Calculated properties

PBEsol+D3(BJ) run on monoclinic TeAsI (space group No. 12) finished: theoretical smallest direct gap = 0.730 eV
r²SCAN run on orthorhombic Al2TaC2 (space group No. 71), under 3 GPa finished: volume = 11.7 Å³ per atom